Computed values

Compound; Case; Theory; Remark; Result
polar orthorhombic (Pca21) Hf0.5Zr0.5O2 with Eu on 12.5% of the cation sites and compensating vacancies on 3.12% of the O sites; stress-free, one quasi-random Hf14Zr14Eu4O62 cell; LDA; -; "tr(ε^S)/3 (static, relative) 24.7; εaa(0) at fixed strain, a being the long axis 21.2; strain-clamped static dielectric constant εbb 25.1; κ along the polar axis c (static, fixed strain) 27.8"
t-Hf₀.₅Zr₀.₅O₂ (space group P42/nmc) co-doped with 12.5% La and 6.25% Ti on cation sites plus 3.12% compensating V_O per O site; cell and ions relaxed to zero stress, single Hf₁₃Zr₁₃La₄Ti₂O₆₂ SQS cell; HSE06; "the same calculation in r2SCAN+rVV10 missed its lab check; the tetragonal cell is distorted, and is tetragonal only on average"; "tr(ε^S)/3 (static, relative) 28.8; smallest principal value of εr^S (static) 25.2; intermediate principal value of the clamped static dielectric tensor 28.5; highest principal static relative permittivity at constant strain 32.8"
Bi/Sc co-doped CaTiO₃ perovskite (1 Bi replacing Ca and 1 Sc replacing Ti per 8 f.u.); single stress-free SQS, space group P1, pseudocubic axes a ≤ b ≤ c, single-domain response at 0 K and constant strain; GGA-PBEsol; "the same calculation in r2SCAN+rVV10 missed its lab check; the perovskite cell's tilts and polarity may come from its cation order; functionals disagree on how polar it is; the cell is polar, so this may be a frozen ferroelectric's response; r2SCAN+rVV10 overestimates undoped CaTiO3's permittivity"; "average static dielectric constant 122; εs along a 126; static relative permittivity along the b axis 141; εc(0) 96.8"
Ba-Nb co-doped m-ZrO₂ (P21/c), 6.25 cat% Ba and 12.5 cat% Nb; cell and ions relaxed to zero stress, single Zr₂₆Nb₄Ba₂O₆₄ SQS cell; LDA; -; "tr(ε^S)/3 (static, relative) 22.4; smallest principal value of εr^S (static) 17.8; intermediate principal value of the clamped static dielectric tensor 24.1; highest principal static relative permittivity at constant strain 25.4"
monoclinic (P21/c) HfO2 with K on 6.25% of the cation sites and compensating vacancies on 4.69% of the O sites; stress-free, one quasi-random Hf30K2O61 cell; r²SCAN; -; "tr(ε^S)/3 (static, relative) 17.2; smallest principal value of εr^S (static) 14.9; intermediate principal value of the clamped static dielectric tensor 18.4; highest principal static relative permittivity at constant strain 18.5"
Hf₀.₅Zr₀.₅O₂ in the tetragonal P42/nmc phase with 3.12% calcium and 6.25% tantalum substitution on the cation sublattice; cell and ions relaxed to zero stress, single Zr₁₅Hf₁₄Ta₂CaO₆₄ SQS cell; r²SCAN; "the same calculation in r2SCAN+rVV10 missed its lab check; the tetragonal cell is distorted, and is tetragonal only on average"; "tr(ε^S)/3 (static, relative) 32.3; smallest principal value of εr^S (static) 22.9; intermediate principal value of the clamped static dielectric tensor 36.5; highest principal static relative permittivity at constant strain 37.6"
Hf₀.₅Zr₀.₅O₂ in the tetragonal P42/nmc phase with 9.38% scandium and 9.38% vanadium substitution on the cation sublattice; cell and ions relaxed to zero stress, single Hf₁₃Zr₁₃Sc₃V₃O₆₄ SQS cell; LDA; the same calculation in r2SCAN+rVV10 missed its lab check; "tr(ε^S)/3 (static, relative) 37.6; smallest principal value of εr^S (static) 21.9; intermediate principal value of the clamped static dielectric tensor 40.5; highest principal static relative permittivity at constant strain 50.3"
a (110) superlattice of rock-salt MgO and ZnO; 2 and 1 cation planes in turn, stress-free, space group Immm, pseudocubic axes a ≤ b, single domain at 0 K and fixed strain; GGA-PBEsol; "not checked against measurements; r2SCAN+rVV10 misses the rise in permittivity seen in real (Be,Mg)O films"; "average static dielectric constant 13.9; static dielectric constant perpendicular to the layers 13.2; εs along a 14.0; static relative permittivity along the b axis 14.0; εc(0) 13.7"
anatase TiO₂ supercell of 16 formula units with 1 Bi substituting for Ti and 1 F for O; lowest-energy configuration in the search, zero-stress geometry, symmetry P1, a ≤ b along the parent anatase axes, single-domain crystal at constant strain, 0 K; r2SCAN+rVV10 with PBEsol's Born charges and ε∞; "this method missed its lab check; functionals give different space groups; the cell is polar, so this may be a frozen ferroelectric's response"; "average static dielectric constant 47.4; εs along a 49.2; static relative permittivity along the b axis 64.0; εc(0) 29.2"
polar orthorhombic HfO₂ (space group Pca2_1) with 6.25% of the cations replaced by Ca and 12.5% by Ta; cell and ions relaxed to zero stress, single Hf₂₆Ta₄Ca₂O₆₄ SQS cell; HSE06; -; "tr(ε^S)/3 (static, relative) 23.6; εaa(0) at fixed strain, a being the long axis 19.8; strain-clamped static dielectric constant εbb 27.3; κ along the polar axis c (static, fixed strain) 23.9"
Ba-doped SrTiO₃ perovskite (4 Ba replacing Sr per 8 f.u.); one quasi-random cell, (110) film at 0% biaxial strain, space group Cc, pseudocubic axes a ≤ b, single domain at 0 K and fixed strain; r2SCAN+rVV10 with PBEsol's Born charges and ε∞; "this method missed its lab check; functionals disagree over twofold along one direction; for one orientation of the dopants; the cell is polar, so this may be a frozen ferroelectric's response; omits the quantum motion that keeps real SrTiO3 non-polar"; "average static dielectric constant 105; static εr perpendicular to the film surface 81.5; εs along a 104; static relative permittivity along the b axis 104; εc(0) 106"
perovskite-type SrTiO₃/SrZrO₃ superlattice with (110) interfaces; 2/2 period, free-standing, monoclinic Pc, apc ≤ bpc, one domain at 0 K, constant strain; GGA-PBEsol; "the same calculation in r2SCAN+rVV10 missed its lab check; the cell is polar, so this may be a frozen ferroelectric's response; omits the quantum motion that keeps real SrTiO3 non-polar"; "average static dielectric constant 60.9; static dielectric constant perpendicular to the layers 82.9; εs along a 75.5; static relative permittivity along the b axis 75.5; εc(0) 31.7"
Ca-doped Sr₅Ti₄O₁₃ (Ruddlesden-Popper phase, 4 Sr replaced per 2 formula units); lowest-energy arrangement found, stress-free, space group C2221, axes of the ideal Ruddlesden-Popper cell with a ≤ b, single domain at 0 K, clamped strain; r2SCAN+rVV10 with PBEsol's Born charges and ε∞; "this method missed its lab check; functionals disagree over twofold along one direction"; "average static dielectric constant 198; εs along a 272; static relative permittivity along the b axis 272; εc(0) 49.8"
rutile cell of 16 TiO₂ formula units with 1 Ti replaced with Y and 1 Li inserted interstitially; lowest-energy ordering found, stress-free lattice, symmetry P1, ideal rutile axes chosen so that a ≤ b, single domain, mechanically clamped response at 0 K; r2SCAN+rVV10 with PBEsol's Born charges and ε∞; "this method missed its lab check; the rutile cell can't hold a distortion that may lower it; undoped rutile TiO2 comes out much too soft"; "average static dielectric constant 148; εs along a 117; static relative permittivity along the b axis 120; εc(0) 207"
polar orthorhombic HfO₂ (space group Pca2_1) with 12.5% of the cations replaced by La and 6.25% by Mo; cell and ions relaxed to zero stress, single Hf₂₆La₄Mo₂O₆₄ SQS cell; r²SCAN; -; "tr(ε^S)/3 (static, relative) 26.7; εaa(0) at fixed strain, a being the long axis 20.9; strain-clamped static dielectric constant εbb 31.1; κ along the polar axis c (static, fixed strain) 28.0"
Pca2₁ ZrO₂ with 12.5% Sc on cation sites, compensated by vacancies on 3.12% of O sites; (111) film, 0% biaxial strain, one Zr₂₈Sc₄O₆₂ SQS; r2SCAN+rVV10; "not checked against measurements; the polar phase is strongly distorted"; "tr(ε^S)/3 (static, relative) 31.7; out-of-plane static dielectric constant at fixed strain 30.9; average ion-clamped dielectric constant ε∞ 4.94; εaa(0) at fixed strain, a being the long axis 21.4; strain-clamped static dielectric constant εbb 27.2; κ along the polar axis c (static, fixed strain) 46.5"
monoclinic (P21/c) Hf0.5Zr0.5O2 with Sr on 3.12% of the cation sites, compensating vacancies on 1.56% of the O sites and uncompensated vacancies on 3.12% of the O sites; stress-free, one quasi-random Zr16Hf15SrO61 cell; GGA-PBEsol; not checked against measurements; "tr(ε^S)/3 (static, relative) 20.3; average ion-clamped dielectric constant ε∞ 5.88; smallest principal value of εr^S (static) 16.7; intermediate principal value of the clamped static dielectric tensor 20.9; highest principal static relative permittivity at constant strain 23.3"
Hf₀.₅Zr₀.₅O₂ in the tetragonal P42/nmc phase with 3.12% strontium and 6.25% tantalum substitution on the cation sublattice; cell and ions relaxed to zero stress, single Zr₁₅Hf₁₄Ta₂SrO₆₄ SQS cell; GGA-PBEsol; "the same calculation in r2SCAN+rVV10 missed its lab check; the tetragonal cell is distorted, and is tetragonal only on average"; "tr(ε^S)/3 (static, relative) 33.8; smallest principal value of εr^S (static) 25.4; intermediate principal value of the clamped static dielectric tensor 35.5; highest principal static relative permittivity at constant strain 40.6"
perovskite BaZrO3 with 1 Ga for Zr and 1 interstitial H in 8 formula units; lowest arrangement found, stress-free, space group Pm, pseudocubic axes a ≤ b ≤ c, single domain at 0 K and fixed strain; r2SCAN+rVV10 with PBEsol's Born charges and ε∞; "this method missed its lab check; its symmetry isn't settled"; "average static dielectric constant 42.3; εs along a 40.1; static relative permittivity along the b axis 42.5; εc(0) 44.4"
rock-salt MgO with 1 Al for Mg and 1 N for O in 16 formula units; lowest arrangement found, stress-free, space group I4mm, pseudocubic axes a ≤ b ≤ c, single domain at 0 K and fixed strain; GGA-PBEsol; "the same calculation in r2SCAN+rVV10 missed its lab check; r2SCAN+rVV10 misses the rise in permittivity seen in real (Be,Mg)O films"; "average static dielectric constant 11.5; εs along a 11.3; static relative permittivity along the b axis 11.6; εc(0) 11.6"
monoclinic ZrO₂ (P21/c) alloyed with Sn at 6.25% of the metal sites; εxx = εyy = -2% referred to the polar phase's (001) plane, this phase's own lowest-energy orientation, one SQS realization, Zr₃₀Sn₂O₆₄; r²SCAN; not checked against measurements; "tr(ε^S)/3 (static, relative) 19.1; static permittivity normal to the film at fixed strain, with its long axis along the film's normal and its twofold axis in the film's plane 16.2; average ion-clamped dielectric constant ε∞ 4.85; smallest principal value of εr^S (static) 15.8; intermediate principal value of the clamped static dielectric tensor 20.3; highest principal static relative permittivity at constant strain 21.3"
polar orthorhombic ZrO₂ (space group Pca2_1) with 3.12% of the cations replaced by Si and 3.12% by Sn; cell and ions relaxed to zero stress, single Zr₃₀SiSnO₆₄ SQS cell; r²SCAN; -; "tr(ε^S)/3 (static, relative) 27.0; εaa(0) at fixed strain, a being the long axis 20.7; strain-clamped static dielectric constant εbb 29.0; κ along the polar axis c (static, fixed strain) 31.4"
ZrO₂ in the tetragonal P42/nmc phase with 9.38% lanthanum and 9.38% vanadium substitution on the cation sublattice; cell and ions relaxed to zero stress, single Zr₂₆La₃V₃O₆₄ SQS cell; LDA; "the same calculation in r2SCAN+rVV10 missed its lab check; the tetragonal cell is distorted, and is tetragonal only on average"; "tr(ε^S)/3 (static, relative) 33.6; smallest principal value of εr^S (static) 26.0; intermediate principal value of the clamped static dielectric tensor 33.8; highest principal static relative permittivity at constant strain 41.1"
polar orthorhombic (Pca21) HfO2 with Al on 12.5% of the cation sites and Mo on 6.25% of the cation sites; stress-free, one quasi-random Hf26Al4Mo2O64 cell; r²SCAN; -; "tr(ε^S)/3 (static, relative) 26.0; εaa(0) at fixed strain, a being the long axis 19.1; strain-clamped static dielectric constant εbb 29.4; κ along the polar axis c (static, fixed strain) 29.6"
Pca2₁ Hf₀.₅Zr₀.₅O₂ with 6.25% Pr on cation sites, compensated by vacancies on 1.56% of O sites; cell and ions relaxed to zero stress, single Hf₁₅Zr₁₅Pr₂O₆₃ SQS cell; LDA; -; "tr(ε^S)/3 (static, relative) 23.4; εaa(0) at fixed strain, a being the long axis 20.5; strain-clamped static dielectric constant εbb 24.9; κ along the polar axis c (static, fixed strain) 24.9"
Pca2₁ Hf₀.₅Zr₀.₅O₂ with 6.25% K on cation sites, compensated by vacancies on 4.69% of O sites; cell and ions relaxed to zero stress, single Hf₁₅Zr₁₅K₂O₆₁ SQS cell; HSE06; a more distorted form of the stress-free polar phase is lower; "tr(ε^S)/3 (static, relative) 22.3; εaa(0) at fixed strain, a being the long axis 20.1; strain-clamped static dielectric constant εbb 22.9; κ along the polar axis c (static, fixed strain) 23.9"
Hf₀.₂₅Zr₀.₇₅O₂ in the tetragonal P42/nmc structure with La replacing 6.25% of the cations, charge-balanced by vacancies on 1.56% of the O sites; cell and ions relaxed to zero stress, single Zr₂₃Hf₇La₂O₆₃ SQS cell; r2SCAN+rVV10; this method missed its lab check; "tr(ε^S)/3 (static, relative) 69.1; smallest principal value of εr^S (static) 21.1; intermediate principal value of the clamped static dielectric tensor 60.7; highest principal static relative permittivity at constant strain 125.6"
La-Mo co-doped m-ZrO₂ (P21/c), 12.5 cat% La and 6.25 cat% Mo; cell and ions relaxed to zero stress, single Zr₂₆La₄Mo₂O₆₄ SQS cell; r²SCAN; the monoclinic phase is strongly distorted; "tr(ε^S)/3 (static, relative) 30.6; smallest principal value of εr^S (static) 20.2; intermediate principal value of the clamped static dielectric tensor 33.4; highest principal static relative permittivity at constant strain 38.2"
Al-doped BaTiO₃ perovskite with 1 Al on Ti sites and 1 interstitial hydrogen per 8 f.u.; most favorable arrangement found, cell and ions relaxed, space group P1, pseudo-cubic axes with a ≤ b ≤ c, monodomain fixed-strain response at 0 K; LDA; "the same calculation in r2SCAN+rVV10 missed its lab check; the cell is polar, so this may be a frozen ferroelectric's response"; "average static dielectric constant 99.1; εs along a 161; static relative permittivity along the b axis 83.1; εc(0) 53.3"
polar orthorhombic Hf₀.₅Zr₀.₅O₂ (space group Pca2_1) with 6.25% of the cations replaced by Ge and 6.25% by Ce; cell and ions relaxed to zero stress, single Hf₁₄Zr₁₄Ge₂Ce₂O₆₄ SQS cell; GGA-PBEsol; -; "tr(ε^S)/3 (static, relative) 27.1; εaa(0) at fixed strain, a being the long axis 22.0; strain-clamped static dielectric constant εbb 29.3; κ along the polar axis c (static, fixed strain) 30.0"
polar orthorhombic HfO₂ (space group Pca2_1) with 6.25% of the cations replaced by Ba and 12.5% by Nb; cell and ions relaxed to zero stress, single Hf₂₆Nb₄Ba₂O₆₄ SQS cell; HSE06; -; "tr(ε^S)/3 (static, relative) 26.5; εaa(0) at fixed strain, a being the long axis 22.8; strain-clamped static dielectric constant εbb 29.7; κ along the polar axis c (static, fixed strain) 26.9"
monoclinic (P21/c) Hf0.5Zr0.5O2 with Y on 6.25% of the cation sites and Cl on 3.12% of the anion sites; stress-free, one quasi-random Hf15Zr15Y2O62Cl2 cell; r2SCAN+rVV10; -; "tr(ε^S)/3 (static, relative) 18.9; smallest principal value of εr^S (static) 16.0; intermediate principal value of the clamped static dielectric tensor 19.9; highest principal static relative permittivity at constant strain 20.8"